First-principles data

We ran HSE06 on a hafnium-on-niobium substitution in orthorhombic TiTaNbMo₆ in Fmm2 (on 1 of 4 sublattice sites) and found that its mean density of states in a window of roughly ±0.4 eV centred on EF is 0.593 states/eV per atom.
When Zn substituting for Al (site 4 of 5) in GaAl5P5As in P3m1 (1 in 20) is calculated with LDA, the calculated maximum bandgap in the neighbourhood of the Fermi energy is 1.224 eV and the calculated HOMO-LUMO energy gap ΔEHL is 0.000 eV.
We ran r²SCAN on the trigonal ordered CsYS₁.₅Te₀.₅(112̄0) surface in P3m1 (6.2 Å thick layer) and found that its calculated Eg is 1.86 eV.
When a sodium-on-magnesium substitution in hexagonal MgMoN₂ in P6₃/mmc (on 1 of 8 sublattice sites) is calculated with r2SCAN+rVV10 (remark: doubtful: it includes the strain energy of another functional's geometry), the energy of substitution is 2.06 eV.
When Hf2VSe3Te3 in Cm is calculated with rVV10, the V/N is 27.2 Å^3/atom.
When a silicon-on-nickel substitution in D011 NiAl₃ (on 1 of 8 sublattice sites) is calculated with BEEF-vdW, the mean density of states in a window of roughly ±0.4 eV centred on EF is 0.275 states/eV per atom.
When the tetragonal CuAu₅Sn₄(110) surface in I4 (17.8 Å thick layer) is calculated with N12 (remark: doubtful: it includes the strain energy of another functional's geometry), the E_surf is 0.46 J/m^2.
When a neutral germanium vacancy defect (site 2 of 2) in monoclinic TiGe₃O₈ in P2/m (48-site supercell) is calculated with PBEsol (remark: doubtful: the moment doesn't fit the electron count, so bands are partly filled on this k-mesh), the net spin magnetic moment per cell is 3.471 μB and the maximum atom-resolved spin moment is 0.397 μB.
When a neutral rubidium vacancy defect in orthorhombic RbHg₂F₅ in Immm (32-site supercell) is calculated with r2SCAN+D3(BJ)-ATM, the calculated maximum bandgap in the neighbourhood of the Fermi energy is 1.931 eV and the calculated HOMO-LUMO energy gap ΔEHL is 0.000 eV.
When Cu substituting for Ni in Ni2In3 in P-3m1 (1 in 12) is calculated with PBEsol, the energy of substitution is 0.42 eV.
When orthorhombic ordered Al₀.₅Ga₀.₅BiO₄ in Immm is calculated with HSE06, the calculated Eg is 1.36 eV.
When a thin (010)-oriented layer of MgSiPAs (film thickness ca. 8 Å, Miller indices {110} in the underlying tetragonal lattice, Bi substitution at the outermost As positions) is calculated with LDA, the VBM depth below vacuum is 5.02 eV.